DFT results

| Crystal | Space group | Theory | ρ [g/cc] | Formation energy ΔE_cp relative to the most competing phases [meV per atom] | Cohesion energy [eV atom⁻¹] | D(E_F) [per eV per atom] |
|---|---|---|---|---|---|---|
| tetragonal ZrScON | P4/mmm, tetragonal | DFT-r2SCAN | 5.95 | 157 | 6.83 | 0.40 |